Computed values

crystal & system & method & remark & reaction energy of the ligand uptake step [eV] \\
\hline
LiF (100) surface & reaction Li* + F* + H2(g) → LiH* + HF(g) at a top Li atom (originally bonded to 5 F), 1.18 nm² supercell & HSE06-D3(BJ)//r2SCAN+rVV10 & not checked against measurements & 2.43 \\